Simulation summary

r2SCAN run on Ga20Ni11U4 [C2/m] finished: formation energy from the elements = -0.4 eV/atom
r2SCAN+U shifted to the HSE06 gap run on CrAcGeO6 [P-31c] finished: static refractive index n(0) = 2.23, ε∞ = 4.97, RI at 589 nm = 2.43, long-wavelength Δn = 0.022, birefringence (λ = 589 nm) = 0.041, energy at which direct absorption first reaches 1 per micrometre = 2.43 eV